TlKRb2I4 (P2/m), -1.2% uniaxial strain along [100] by DFT (PBEsol) (remark: without LO-TO splitting) => highest phonon wavenumber at q = 0 (without LO–TO splitting) 108 1/cm
TaKF6 (Fm-3m) by PET-MAD-S 1.6 (machine-learned potential) (remark: without LO-TO splitting) => highest phonon wavenumber at q = 0 (without LO–TO splitting) 683 1/cm